{"compound": "CuPt-ordered InAlP2", "space_group": "R3m", "method": "GFN1-xTB (tight binding)", "mean atomic volume [A^3/atom]": 23.8}
{"compound": "intermetallic Au3Zn2Al", "space_group": "Cmmm, no. 65", "method": "r²SCAN+D3(BJ)-ATM+SOC", "mean atomic volume [A^3/atom]": 15.5}
{"compound": "intermetallic Pt4Pd3Au5", "space_group": "Cm, no. 8", "method": "HSE12", "mean atomic volume [A^3/atom]": 16.0}
{"compound": "Sc4SiGeS2", "space_group": "I-4m2, no. 119", "method": "rev-vdW-DF2", "mean atomic volume [A^3/atom]": 19.0}
{"compound": "Y3ScO", "space_group": "Pm-3m", "method": "GGA-PBEsol", "mean atomic volume [A^3/atom]": 22.1}
{"compound": "Co4HfZrGe4 (cobalt hafnium zirconium germanide)", "space_group": "Cmmm, no. 65", "method": "GGA-PBEsol", "mean atomic volume [A^3/atom]": 14.1}
{"compound": "RuIr5", "space_group": "Cmmm", "system": "+3% biaxial strain in the (001) plane", "method": "HSE06 hybrid DFT", "mean atomic volume [A^3/atom]": 14.4}
{"compound": "ordered Mg0.5Zn0.5O", "space_group": "P4/nmm, no. 129", "system": "uniaxial strain ε = +1.5% along [100]", "method": "GGA-PBEsol", "mean atomic volume [A^3/atom]": 9.6}
{"compound": "half-Heusler TiRhSb", "method": "DFT-LDA", "mean atomic volume [A^3/atom]": 18.2}
{"compound": "Rb2PdF3Br", "space_group": "Amm2, no. 38", "method": "PET-MAD-S 1.6+D3(BJ) (machine-learned potential)", "remark": "doubtful: it relaxed to a cell whose proportions differ from the given one's by over 8%", "mean atomic volume [A^3/atom]": 21.7}
{"compound": "intermetallic Ti5MoCo4", "space_group": "P4/mmm, no. 123", "system": "(110)-plane biaxial strain: +0.75%", "method": "r²SCAN+rVV10", "mean atomic volume [A^3/atom]": 13.4}
{"compound": "monoclinic copper germanium sulphide", "space_group": "Cc, no. 9", "system": "uniaxial strain ε = +1.6% along [001]", "method": "r²SCAN+D3(BJ)", "mean atomic volume [A^3/atom]": 18.1}